First-principles data

## AgCuPS4 (space group I-4), neutral S-on-Ag antisite, 35-atom cell
OFR2 results
density of electronic states g(E) within roughly 0.4 eV on either side of the Fermi level: 0.526 states/eV per atom

## ordered TaW0.5Mo0.5Se4 (space group No. 156), Sb dopant on a Ta site (site 2 of 2), 1-in-6 replacement
r2SCAN+D3(BJ) results
density of electronic states g(E) within roughly 0.4 eV on either side of the Fermi level: 0.307 states/eV per atom

## Ba5RhAu2 (space group No. 55), neutral Au vacancy, supercell of 32 atoms
r2SCAN+SOC results
density of electronic states g(E) within roughly 0.4 eV on either side of the Fermi level: 0.700 states/eV per atom

## La2PtSi2 (space group No. 12), neutral Si vacancy (9-fold site), supercell of 30 atoms
r2SCAN results
density of electronic states g(E) within roughly 0.4 eV on either side of the Fermi level: 0.647 states/eV per atom

## ZrSn3Se8 (space group P-1)
rVV10 results
density of electronic states g(E) within roughly 0.4 eV on either side of the Fermi level: 0.343 states/eV per atom

## AuCu6Sn5 (space group No. 6)
BEEF-vdW results
density of electronic states g(E) within roughly 0.4 eV on either side of the Fermi level: 0.367 states/eV per atom

## Th3P4-type Np3As4 (space group No. 220), Ti dopant on a Np site, dopant: Ti, 16.7%
r2SCAN+SOC results
density of electronic states g(E) within roughly 0.4 eV on either side of the Fermi level: 0.714 states/eV per atom
M_tot per cell: 14.88 Bohr magnetons
maximum atom-resolved spin moment: 3.198 Bohr magnetons
largest absolute orbital contribution to an atom's magnetic moment: 1.893 Bohr magnetons

## ordered Ba0.5Ca0.5Mg0.5Zn0.5 (space group No. 216), neutral antisite Mg on the Ca sublattice, supercell of 32 atoms
HSE06 results
density of electronic states g(E) within roughly 0.4 eV on either side of the Fermi level: 0.740 states/eV per atom